Calculated properties

Within r²SCAN+rVV10, GePb3C3Sn (space group Pmm2) is found to have a density of 8.502 g/cm³, a mean distance to the nearest neighbour of 2.325 Å, a lattice constant a of 3.783 Å, a lattice constant b of 3.919 Å, a lattice constant c of 11.19 Å and a mean distance from the Pb site to its first shell of neighbours of 2.324 Å.

Al2Se5 (space group No. 87) was studied in PBEsol, where its energy of formation equals -0.56 eV per atom.

tetragonal WO3 (space group P4/ncc) (+3% uniaxial strain along [110], other dimensions held) was studied in PET-OMAD-S (machine-learned potential) (remark: without LO-TO splitting), where its top optical phonon equals 1039 cm⁻¹.

Bi3Ga3TeSe5 (space group No. 8) was studied in PBEsol, where its shear modulus (Hill average) equals 30.22 GPa, its Young's modulus (Hill average) equals 73.42 GPa, its highest zone-centre vibration of the computed cell equals 134.0 cm⁻¹, its energy of mixing from GaBiTe2 and GaBiSe2 in the R-3m structure equals 7.109 meV/atom, its Poisson's ratio (Hill average) equals 0.215 and its longitudinal speed of sound in a polycrystal equals 3.379 km/s.